DFT results

| Crystal | Symmetry | System | Functional | Remark | Result |
|---|---|---|---|---|---|
| Zr6WPt | I4/mmm | - | MACE-MPA-0 (machine-learned potential) | - | enthalpy of formation -0.21 eV atom⁻¹ |
| IrTi2Ge5 | C222 | - | r2SCAN | - | calculated density 8.695 g cm⁻³; average nearest-neighbor distance 2.585 angstrom; cell parameter a 5.067 angstrom; length of lattice vector b 8.496 angstrom; c-axis lattice parameter 5.776 angstrom; mean distance between the germanium site and the 12 closest atoms 2.827 angstrom |
| BaRbAs | P4/nmm | - | PBEsol | - | isotropic shear modulus μ (Hill approximation) 7.75 GPa; modulus of elasticity (Hill average) 20.39 GPa; elastic stiffness constant C11 29.23 GPa; elastic stiffness constant C12 17.37 GPa; elastic stiffness constant C13 9.48 GPa |
| GaHf2 | I4/mmm | - | r2SCAN | - | density of states N(E) averaged over approximately EF ± 0.2 eV 0.364 states/eV per atom; mean magnitude of the group velocity on the Fermi surface 6.177 10⁵ m/s; ħω_p (directional average) 4.362 eV; bare in-plane plasma frequency ωp,ab 4.995 eV; Drude plasma energy ħω_p along the c axis 2.677 eV; (ρλ)_avg over directions 17.07 10⁻¹⁶ Ω m² |
| WVNbTi | F-43m | +1.5% biaxial strain in the (001) plane, other dimensions held | HSE06 | - | calculated band gap Eg 0.00 eV |
| SnZnS2 | P3m1 | - | r2SCAN | - | average volume per atom 23.2 Å3/atom |
| TaScO4 | I-4m2 | -0.75% uniaxial strain along [001] | LDA | without LO-TO splitting | highest-frequency Γ mode without LO–TO splitting 696 cm^-1 |
| BiKF4 | I4_1/amd | - | LDA | doubtful: it includes the strain energy of another functional's geometry | enthalpy of formation -2.77 eV atom⁻¹ |